Simulation summary

Cs3H2Br (P-3m1, no. 164), neutral H-site vacancy (V_H), 24-site supercell by r²SCAN → mean outward relaxation of the nearest neighbours around the defect 0.122 Å, largest atomic shift in the host crystal 0.126 Å
NaYTl2Cl6 (R-3, no. 148), neutral Tl antisite on the Y site (Tl_Y), 40-site supercell by HSE → mean outward relaxation of the nearest neighbours around the defect -0.040 Å, largest atomic shift in the host crystal 0.139 Å
SrPd2SnAs (P4/nmm, no. 129), neutral As-site vacancy (V_As), 30-site supercell by r²SCAN → mean outward relaxation of the nearest neighbours around the defect 0.060 Å, largest atomic shift in the host crystal 0.096 Å
Fe6Co3PtNi2 (Imm2, no. 44), neutral Co antisite on the Ni site (Co_Ni) (next to 4 Co and 8 Fe), 36-site supercell by GGA-PBEsol → mean outward relaxation of the nearest neighbours around the defect 0.002 Å, largest atomic shift in the host crystal 0.014 Å
TiNiCu4Al2 (Pmmm, no. 47), neutral Ni antisite on the Ti site (Ni_Ti), 32-site supercell by r²SCAN → mean outward relaxation of the nearest neighbours around the defect -0.033 Å, largest atomic shift in the host crystal 0.182 Å
Hf2ZrSn2Se10 (P-1, no. 2), neutral Sn-site vacancy (V_Sn), 30-site supercell by rVV10 → mean outward relaxation of the nearest neighbours around the defect -0.180 Å, largest atomic shift in the host crystal 0.961 Å
MgAu6In (P-6m2, no. 187), neutral Au-site vacancy (V_Au) (site 2 of 2), 24-site supercell by r²SCAN → mean outward relaxation of the nearest neighbours around the defect -0.054 Å, largest atomic shift in the host crystal 0.194 Å
La2Pt5Zn5 (Pmmm, no. 47), neutral Zn-site vacancy (V_Zn) (next to 4 Pt and 4 Zn), 24-site supercell by r²SCAN → mean outward relaxation of the nearest neighbours around the defect 0.010 Å, largest atomic shift in the host crystal 0.070 Å
YSc3In3N7 (Cm, no. 8), neutral Y antisite on the Sc site (Y_Sc) (site 2 of 3), 42-site supercell by r²SCAN → mean outward relaxation of the nearest neighbours around the defect 0.075 Å, largest atomic shift in the host crystal 0.087 Å
WIrRh2 (Amm2, no. 38), neutral Rh antisite on the W site (Rh_W) (site 1 of 2), 32-site supercell by r²SCAN → mean outward relaxation of the nearest neighbours around the defect 0.012 Å, largest atomic shift in the host crystal 0.032 Å
HfNbMn2 (Fm-3m), neutral Nb vacancy, 32-atom cell by GGA-PBEsol → mean outward relaxation of the nearest neighbours around the defect 0.087 Å, largest atomic shift in the host crystal 0.103 Å
LaFe2Ga9 (P6/mmm, no. 191), neutral Ga-site vacancy (V_Ga) (10-fold site), 24-site supercell by r²SCAN → mean outward relaxation of the nearest neighbours around the defect -0.037 Å, largest atomic shift in the host crystal 0.283 Å
BaMg4Ge3 (P4/mmm, no. 123), neutral Mg antisite on the Ge site (Mg_Ge) (8-fold site), 32-site supercell by r²SCAN → mean outward relaxation of the nearest neighbours around the defect 0.061 Å, largest atomic shift in the host crystal 0.092 Å
Ru2Si (C2/m), neutral Ru-on-Si antisite, 36-atom cell by r²SCAN → mean outward relaxation of the nearest neighbours around the defect 0.013 Å, largest atomic shift in the host crystal 0.149 Å
Mo2Rh5Co (Amm2, no. 38), neutral Mo-site vacancy (V_Mo) (site 2 of 2), 32-site supercell by r²SCAN → mean outward relaxation of the nearest neighbours around the defect -0.005 Å, largest atomic shift in the host crystal 0.046 Å
Cs2AuBi (Cmcm, no. 63), neutral Bi-site vacancy (V_Bi), 32-site supercell by GGA-PBEsol → mean outward relaxation of the nearest neighbours around the defect -0.458 Å, largest atomic shift in the host crystal 0.523 Å
Cr2Ir9Ni (P4/mmm), neutral Cr-on-Ir antisite (site 3 of 4), 48-atom cell by r²SCAN (remark: doubtful) → mean outward relaxation of the nearest neighbours around the defect -0.008 Å, largest atomic shift in the host crystal 0.043 Å
GeC (P2/m), neutral C vacancy (site 2 of 2), 32-atom cell by rVV10 → mean outward relaxation of the nearest neighbours around the defect -0.140 Å, largest atomic shift in the host crystal 0.278 Å
GaAlBP3 (P3m1, no. 156), neutral B antisite on the Ga site (B_Ga), 54-site supercell by HSE → mean outward relaxation of the nearest neighbours around the defect -0.277 Å, largest atomic shift in the host crystal 0.292 Å
Ba2Mg17 (R-3m, no. 166), neutral Mg-site vacancy (V_Mg) (10-fold site), 38-site supercell by r²SCAN → mean outward relaxation of the nearest neighbours around the defect -0.045 Å, largest atomic shift in the host crystal 0.079 Å
Sc5TiRu6 (Cmmm), neutral Ru-on-Sc antisite (site 3 of 3), 36-atom cell by r²SCAN → mean outward relaxation of the nearest neighbours around the defect -0.086 Å, largest atomic shift in the host crystal 0.098 Å
Ti5TaIr2 (P-4m2, no. 115), neutral Ti-site vacancy (V_Ti) (site 1 of 2), 32-site supercell by r²SCAN → mean outward relaxation of the nearest neighbours around the defect -0.015 Å, largest atomic shift in the host crystal 0.319 Å
HfRh2Ga (I4/mmm, no. 139), neutral Hf-site vacancy (V_Hf), 32-site supercell by r²SCAN → mean outward relaxation of the nearest neighbours around the defect -0.052 Å, largest atomic shift in the host crystal 0.121 Å
MgY2GeO6 (R-3, no. 148), neutral Ge-site vacancy (V_Ge), 40-site supercell by r²SCAN → mean outward relaxation of the nearest neighbours around the defect 0.120 Å, largest atomic shift in the host crystal 0.568 Å